r2SCAN predicts that Ca1 In4 Ni1 (Cmcm, #63) has a phonon-limited resistivity at 300 K along the best direction of 9.64 μΩ cm.